Computed values

Crystal & System & Method & Remark & Energy of the final state relative to the neutral dangling bond alone and H2S in the gas [eV] \\
\hline
O_3≡Si• defect near the SiO$_2$/Si(001) interface (model 2) & 2.6 Å into the amorphous SiO2 from interface 1, total charge 0, reaction: Si• + H2S → Si-SH + H & HISS & one path at one site in one model; the bonds that change differ from those named; the released atom ends up bonded, not free; an end point may not be fully relaxed; not checked against measurements & -0.19 \\